Computed values

Task: estimate the GGA-PBEsol result for Ti₅Si₃ (pentatitanium trisilicide) (space group I4/mcm, #140).
Answer: ρ_calc 4.53 g/cm^3, E_hull (compound itself excluded from the hull) 23 meV per atom and DOS(EF) 0.65 per eV per atom
As measured, Ti5Si3 (hexagonal, P63/mcm) has a density of 4.32 g/cm³ (X-ray density).